DFT results

| Compound | Space group | System | Method | Remark | E_vac − EF [eV] |
|---|---|---|---|---|---|
| Sc3Ru3BP2 | P-62m | (10-10) slab, 16.9 Å slab | hybrid DFT (HSE06) | - | 3.54 |
| Pd2Au3Sn2 | C2/m | (100) slab, 9.2 Å slab | DFT-PBEsol | - | 4.68 |
| Sc5SnBi4 | I4/m | (110) slab, 13.2 Å slab | r2SCAN+SOC | - | 4.34 |
| Al2BP2As | I-4m2 | (100) surface, 5.5 Å film | PBEsol+D3 | doubtful | 5.12 |
| Pd3Ag | P6_3/mmc | (0001) slab, 9.1 Å slab | SOGGA | - | 5.11 |
| Hf3TiPd2 | P4mm | (110) surface, 9.1 Å film | r2SCAN+SOC | - | 3.94 |
| RuAl2 | I4/mmm | (101) slab, 14.6 Å slab | WC | - | 4.36 |
| TiSnTaS6 | Cm | nanosheet, 2-layer | rVV10 | - | 5.79 |
| MgScZr | P4/nmm | (001) slab, 13.4 Å slab | DFT-PBEsol | - | 3.63 |
| Ba3Mg4La | P4/mmm | (110) slab, 8.8 Å slab | HSEsol | - | 2.68 |
| marcasite-type RuN2 | - | (001) slab, 5.3 Å slab | DFT (r2SCAN) | - | 3.69 |
| CuIn | I4/m | (100) slab, 4.7 Å slab | DFT (r2SCAN) | - | 4.24 |
| Cu2Sn3 | - | (0001) slab, approximately 13 Å thick, with Sb on the outermost Sn sites | DFT (LDA) | doubtful | 4.91 |
| Heusler TiCo2Al | Fm-3m | (110) slab, 6.1 Å slab | DFT (r2SCAN) | - | 4.46 |
| Zr4CuGa | P4/mcc | (101) slab, 8.1 Å slab | DFT (r2SCAN) | - | 3.52 |
| FeB-type TiB | - | (110) slab, 8.1 Å slab | hybrid DFT (HSE06) | - | 3.83 |